First-principles data

| compound | space group | system | theory | remark | result |
|---|---|---|---|---|---|
| amorphous SiO2 film surface with an areal OH density of 4.1/nm² | - | reaction O-H* + SiH(NMe2)3 → O-SiH(NMe2)2* + HNMe2 (SiH(NMe2)3 = tris(dimethylamino)silane) at a full inhibitor layer of (dimethylamino)trimethylsilane (bound by SiMe3(NMe2) + H* → SiC3H9* + C2H7N; 2.8 per nm²), less one molecule per cell,, 10 Pa gas pressure, 1.45 nm² cell | transition-state theory on ωB97M-V//r2SCAN+rVV10 | not checked against measurements; a higher saddle may lie on the way; an unconfirmed saddle; one patch of a glass that a learned potential made; the slab has a lower form; with estimated vibrations | Arrhenius activation energy of the reaction from the adsorbed state at 250 °C 0.93 eV; log k (base 10, k in s⁻¹) for the surface reaction from the adsorbed state at 250 °C 2.3; log10 of the reaction probability at 250 °C -9.4 |
| pristine W(110) | - | F atom (bonded to Mo, and to W of the surface; one of 2 alike) of intact adsorbed MoF6, 0.88 nm⁻² coverage | PBEsol ΔSCF on r2SCAN+rVV10 geometries | not checked against measurements; partly dissociated, with a bond stretched by over 18%; at best metastable, as a reacted form is lower | F 1s BE shift (after adding the work function of the surface without adsorbates, reference: F attached to Mo in MoF6 vapor) -3.76 eV |
| monoclinic HfO2(001) hydroxylated to 7.6 bridged OH groups/nm² | - | O atom (in ClMoO2; bonded to Mo) of the adsorbed product of the step O-H* + MoO2Cl2 → O-MoO2Cl* + HCl, 0.95 nm⁻² coverage | PBEsol ΔSCF on r2SCAN+rVV10 geometries | not checked against measurements; the product may have lower forms | EB(O 1s) − EB(O 1s, O bonded to Mo in MoO2Cl2 gas) -2.70 eV |
| amorphous mixed oxide of indium, gallium and zinc in the atomic proportions 1:3:6 | - | O atom (neighbours Ga at 1.84 Å (which has 4 O), Zn at 1.93 Å (4 O), Zn at 1.97 Å (4 O), Zn at 2.39 Å (5 O)), quenched sample no. 1, free of defects, convolved with a 1 eV broadening function, energies calibrated on the observed peak of ZnO | r2SCAN with a full core hole | not checked against measurements; a learned potential made the glass | O K-edge absorption cross section at the 1st of 2 peaks 1.26 Mb; maximum cross-section σ_max of O K-edge absorption peak 2 of 2 0.82 Mb |
| NH2/NH-terminated amorphous Si3N4 (4.3 NH2/nm², 4.3 NH/nm²) | - | reaction N-H* + TiCl4 → N-TiCl3* + HCl at a full inhibitor layer of acetic acid (bound by AcOH + NH2* → C2H3O2* + NH3; 4.3 per nm²), less one molecule per cell,, 1.16 nm² supercell | r2SCAN+rVV10 | one patch of a glass that a learned potential made; the slab has a lower form | reacting Ti-N distance at the transition state 1.96 Å; reacting N-H distance at the transition state 1.39 Å; reacting Ti-Cl distance at the transition state 3.40 Å; reacting H-Cl distance at the transition state 1.49 Å |
| TiSi2 | Fddd | Cr on Si's site, with a the shortest axis and c the longest | RPBE | it's magnetic in only some functionals | on-site magnetic moment of the Cr point defect, component along the net moment of the supercell 1.97 μB |
| gaseous tBu-dad⁻ | - | doublet, anion of: 1,4-di-tert-butyl-1,4-diazabutadiene | ωB97X-D3(BJ) | - | highest CH3 group spin population (Hirshfeld) 0.02; Hirshfeld spin population on each C atom that bears no H 0.02; per-atom N Hirshfeld spin population 0.30; Hirshfeld spin population per CH group 0.14 |
| amorphous InZnO_x (In/Zn = 1/2) | - | O atom (bonded to 1 In and 3 Zn at 1.99 to 2.33 Å), quenched, defect-free, sample ID 1 | LAK on r2SCAN geometries | such values missed their lab check; a learned potential made the glass | nuclear quadrupole coupling constant C_Q of ¹⁷O -2.42 MHz |
| gas-phase reaction Ti(NMe2)3(OMe) → Ti(NMe2)2(OMe) + NMe2 | - | - | a collision-limit estimate on PBE0-D3(BJ) | not checked against measurements | common logarithm of an upper bound on the high-pressure-limit rate constant in s⁻¹ at 200 °C -13.8; common logarithm of an upper bound on the high-pressure-limit rate constant in s⁻¹ at 300 °C -7.9; common logarithm of an upper bound on the high-pressure-limit rate constant in s⁻¹ at 400 °C -3.7 |
| fluorinated monoclinic ZrO2(-111), with 18.0 F per nm² | - | etch step *ZrF4 + *O + HF(g) + H2O(g) → *ZrF4-F + *O-H + H2O(g) (HF splitting its H-F bond over ZrF4 and O, with H2O as the proton's relay), at a site with one Zr that starts bonded to O at 1.97, O at 1.99, O at 2.24, F at 2.02, F at 2.07, F at 2.16 and F at 2.36 Å, 1.33 nm² cell | HSE06-D3(BJ)//r2SCAN+rVV10 | not checked against measurements; the surface is metastable, as it has a lower form | ΔE (separated reactants → separated products) 0.52 eV |
| CH2CO* → CH2* + CO* on Rh(111) | - | - | r2SCAN+rVV10//rev-vdW-DF2 | the same calculation in rev-vdW-DF2 missed its lab check; the slab's lower magnetic state isn't used | intrinsic activation energy of the surface step, from the adsorbed reactant 0.55 eV; transition-state level on the energy profile, with the gas-phase reactant as zero -1.54 eV |
| Sr4Ti3O10:Zr (Ruddlesden-Popper structure, 1 Zr in place of Ti per 2 f.u.) | - | cell and ions fully relaxed at 0 GPa, C2/m, Ruddlesden-Popper prototype axes ordered a ≤ b | PBEsol on r2SCAN+rVV10 geometries | not checked against measurements | average Born effective charge of Sr along the a axis 2.44 e; site-averaged b-axis Born effective charge of strontium 2.44 e; average Born effective charge of Sr along the c axis 2.69 e; average Born effective charge of Ti along the a axis 6.95 e; site-averaged b-axis Born effective charge of titanium 6.95 e; average Born effective charge of Ti along the c axis 6.05 e |
| interstitial Al in p-OSG (SiCOH), CH3/Si = 2/3 | - | total charge 0, sample mean over the set of cells | PBEsol on r2SCAN geometries | not checked against measurements; the glass is a bond-switching model; a lower path may be missing | migration barrier over 10 Å from the lowest-energy site 2.15 eV |
| free pair of neutral calcium and lead atoms | - | stationary Pb atom bombarded by Ca at the stated lab energy, classical treatment, repulsive wall only, lowest state found | scalar-relativistic r2SCAN | not checked against measurements | Sn at 119 eV 163 eV Å²; Sn at 358 eV 295 eV Å²; Sn at 1193 eV 524 eV Å²; Sn at 3580 eV 817 eV Å² |
| pristine Ir(111) | - | F atom (bonded to Ir of the surface) of adsorbed atomic F, 0.98 nm⁻² coverage | PBEsol ΔSCF on r2SCAN+rVV10 geometries | not checked against measurements | F 1s BE shift (after adding the work function of the surface without adsorbates, reference: F attached to H in HF vapor) -6.71 eV |
| free pair of neutral sulfur and copper atoms | - | positive sign corresponds to δ+ on Cu, lowest electronic state obtained | scalar-relativistic r2SCAN | - | electric dipole moment μ(r = 1.1 Å) 1.27 D; electric dipole moment μ(r = 1.2 Å) 1.74 D; electric dipole moment μ(r = 1.3 Å) 2.14 D; electric dipole moment μ(r = 1.4 Å) 2.47 D; electric dipole moment μ(r = 1.5 Å) 2.77 D; electric dipole moment μ(r = 1.6 Å) 3.04 D |